{"formula": "UScSi", "sg": "P4/nmm, #129", "xc": "r2SCAN meta-GGA", "density [g cm⁻³]": 8.76, "cohesive energy per atom [eV atom⁻¹]": 5.27, "electronic density of states at the Fermi level N(EF) [per eV per atom]": 0.614}
{"formula": "LaCoSi", "sg": "P4/nmm, #129", "case": "NM calculation", "xc": "DFT (PBE)", "density [g cm⁻³]": 6.20, "cohesive energy per atom [eV atom⁻¹]": 5.28, "electronic density of states at the Fermi level N(EF) [per eV per atom]": 0.65}
{"formula": "YF₃ (yttrium fluoride)", "sg": "P6₃/m, #176", "xc": "r2SCAN meta-GGA", "density [g cm⁻³]": 4.54, "signed distance to the hull of all other phases (positive above) [meV/atom]": 18, "cohesive energy per atom [eV atom⁻¹]": 6.16, "observed": "YF3 (Pnma): density = 5.069 g/cm³, cohesive energy = 6.14 eV per atom (heats of formation)"}
{"formula": "Dy₅Pd₂In", "sg": "I4/mcm, #140", "xc": "r2SCAN meta-GGA", "density [g cm⁻³]": 9.25}
{"formula": "RhIrO3", "sg": "P21/c", "xc": "r2SCAN meta-GGA", "density [g cm⁻³]": 11.01, "signed distance to the hull of all other phases (positive above) [meV/atom]": 167, "cohesive energy per atom [eV atom⁻¹]": 4.94}
{"formula": "K3Cu3Se2S", "sg": "Pmmn", "xc": "r²SCAN+rVV10", "density [g cm⁻³]": 3.78, "signed distance to the hull of all other phases (positive above) [meV/atom]": 51, "cohesive energy per atom [eV atom⁻¹]": 3.41}
{"formula": "HgWO₄ (mercury tungstate)", "sg": "C2/c, #15", "xc": "r2SCAN meta-GGA", "density [g cm⁻³]": 9.08, "signed distance to the hull of all other phases (positive above) [meV/atom]": -29, "cohesive energy per atom [eV atom⁻¹]": 5.00, "observed": "density = 9.212 g/cm³ (monoclinic)"}
{"formula": "SrAlSi", "sg": "P6̄m2, #187", "xc": "r²SCAN+rVV10", "density [g cm⁻³]": 3.20, "signed distance to the hull of all other phases (positive above) [meV/atom]": -40, "cohesive energy per atom [eV atom⁻¹]": 3.98, "electronic density of states at the Fermi level N(EF) [per eV per atom]": 0.38}
{"formula": "Ca₂(BF₄)F₃", "sg": "C2/m, #12", "xc": "r²SCAN+rVV10", "density [g cm⁻³]": 2.71, "cohesive energy per atom [eV atom⁻¹]": 5.46}
{"formula": "PuPdSi3", "sg": "I4mm", "xc": "r2SCAN meta-GGA", "density [g cm⁻³]": 8.30, "signed distance to the hull of all other phases (positive above) [meV/atom]": 53, "cohesive energy per atom [eV atom⁻¹]": 4.85, "electronic density of states at the Fermi level N(EF) [per eV per atom]": 0.85}
{"formula": "ordered Sr₀.₂₅Ca₀.₇₅O", "sg": "I4/mmm, #139", "xc": "r2SCAN meta-GGA", "density [g cm⁻³]": 3.84, "signed distance to the hull of all other phases (positive above) [meV/atom]": 35, "cohesive energy per atom [eV atom⁻¹]": 5.55}
{"formula": "BaAs₄O₆Te", "sg": "P6/mmm, #191", "xc": "optB86b-vdW", "density [g cm⁻³]": 5.39, "signed distance to the hull of all other phases (positive above) [meV/atom]": 6}
{"formula": "Ag2PbO2", "sg": "C2/c", "xc": "r2SCAN meta-GGA", "density [g cm⁻³]": 8.54, "signed distance to the hull of all other phases (positive above) [meV/atom]": -11, "cohesive energy per atom [eV atom⁻¹]": 3.48}
{"formula": "Hf₃Os", "sg": "Pm3̄m, #221", "xc": "DFT (PBE)", "density [g cm⁻³]": 15.28, "signed distance to the hull of all other phases (positive above) [meV/atom]": 315, "cohesive energy per atom [eV atom⁻¹]": 6.93, "electronic density of states at the Fermi level N(EF) [per eV per atom]": 1.34}
{"formula": "antiperovskite Ni₃ZnC", "xc": "DFT (PBEsol)", "density [g cm⁻³]": 8.18, "electronic density of states at the Fermi level N(EF) [per eV per atom]": 0.95}
{"formula": "TiSiO4", "sg": "I41/amd", "xc": "r2SCAN meta-GGA", "density [g cm⁻³]": 4.00, "signed distance to the hull of all other phases (positive above) [meV/atom]": 120, "cohesive energy per atom [eV atom⁻¹]": 6.49}